DFT-r2SCAN predicts that HfCoSi (No. 63) has a lightness (L*) of 75, a color coordinate a* of 4, a b* (CIELAB color) of 7 and a CIELAB chroma C* of 8. DFT-r2SCAN predicts that Zr5Rh (No. 123) has a lightness (L*) of 81, a color coordinate a* of -1, a b* (CIELAB color) of 6 and a CIELAB chroma C* of 6. DFT-r2SCAN gives Ti2NiPt (No. 59) a lightness (L*) of 77, a color coordinate a* of 3, a b* (CIELAB color) of 0.00 and a CIELAB chroma C* of 3. DFT-r2SCAN predicts that Lu2RuRh (No. 225) has a lightness (L*) of 71, a color coordinate a* of 9, a b* (CIELAB color) of 9 and a CIELAB chroma C* of 13. DFT-r2SCAN predicts that Pd5Bi2Se2 (No. 12) has a lightness (L*) of 80, a color coordinate a* of -1, a b* (CIELAB color) of 2 and a CIELAB chroma C* of 2. DFT-r2SCAN predicts that Nd3NiGa10 (No. 47) has a lightness (L*) of 79, a color coordinate a* of 1, a b* (CIELAB color) of 3 and a CIELAB chroma C* of 3. DFT-r2SCAN predicts that Ca2CoIr3 (No. 166) has a lightness (L*) of 85, a color coordinate a* of -2, a b* (CIELAB color) of 1 and a CIELAB chroma C* of 2. DFT-r2SCAN predicts that SrCaAuSi3 (No. 69) has a lightness (L*) of 71, a color coordinate a* of -2, a b* (CIELAB color) of -4 and a CIELAB chroma C* of 5. DFT-r2SCAN predicts that NbPt6Zn (No. 123) has a lightness (L*) of 82, a color coordinate a* of -2, a b* (CIELAB color) of -4 and a CIELAB chroma C* of 5. DFT-r2SCAN gives Ca3Ni2As3 (Cmcm) a lightness (L*) of 61, a color coordinate a* of 3, a b* (CIELAB color) of 0.00 and a CIELAB chroma C* of 3. DFT-r2SCAN gives SrAu2In5 (Immm) a lightness (L*) of 87, a color coordinate a* of 1, a b* (CIELAB color) of 1 and a CIELAB chroma C* of 1. DFT-r2SCAN gives CaAgZn (No. 44) a lightness (L*) of 88, a color coordinate a* of -1, a b* (CIELAB color) of 1 and a CIELAB chroma C* of 2.